crystal, space group, case, theory, remark, magnetic moment per atom [μB per atom]
cobalt metastannate, No. 148, -1% strain applied along the [0001] axis, DFT-r2SCAN, -, 0.60
VFeNi2, P4/mmm, -0.5% biaxial strain in the (001) plane, rev-vdW-DF2, doubtful, 0.22
AgTlCoCl4, No. 82, up-up-down spin configuration, PBEsol+U, -, 0.14
Pt5NiZn4, No. 123, -, DFT-r2SCAN, -, 0.11
Ta8NiC4S8, R-3m, -0.5% biaxial strain in the (0001) plane, DFT-PBEsol, -, 0.03
Co2PtNi, No. 38, "(100) biaxial strain, ε = -4.5%", DFT-PBEsol, -, 1.14
BeMnO2, No. 122, lattice fixed to that of BeCdO2, DFT-r2SCAN, -, 1.25
MnIn12, Im-3, at 1 GPa, vdW-DF-cx, -, 0.27
YTiCl6, No. 225, -, SCAN+rVV10, -, 0.12
Pu2O2S, P-3m1, +0.8% uniaxial strain along [0001], DFT-HSE06, -, 2.00
Ba2CoCuN2, No. 47, -, DFT-PBEsol, -, 0.00
Na2CuF4, No. 14, "(010) biaxial strain, ε = +2.4%", vdW-DF, -, 0.14
La2FeGaC, No. 123, -, vdW-DF2, -, 0.13
LaYMnRh2, No. 59, -, DFT-PBEsol, -, 0.72
KLa2MnO5, No. 71, spin-parallel state, DFT-HSE06, -, 0.44
ScTi4Al5, No. 123, -, DFT-r2SCAN, -, 0.03
Ag2MnGeS4, No. 82, up-up-down spin configuration, DFT-r2SCAN, -, 0.21
K2VCl3F, No. 71, FM, optB88-vdW, -, 0.43
Pt5Ni7, No. 8, -, DFT-r2SCAN, -, 0.62
MnPtCo3Ni3, No. 38, -, DFT-r2SCAN, -, 1.46
CrP2Se6, R3, -, DFT-r2SCAN, -, 0.22
Co3PtCu2, Amm2, -, OFR2, -, 0.96
NbCu7, No. 225, "(001) biaxial strain, ε = -1.6%", DFT-PBEsol, doubtful, 0.19
CrIr7, Fm-3m, +1.5% biaxial strain in the (111) plane, DFT-PBEsol, -, 0.19